ZB GaAs, Au at the Ga position (Au_Ga), net charge -2 e
functional: DFT-r2SCAN
remark: such values missed their lab check; one k-point can split like atoms by about 0.3 eV
ΔEB(As 3d) relative to the perfect crystal (initial state, mean of 4 atoms 2.5 Å from the defect centre): -0.84 eV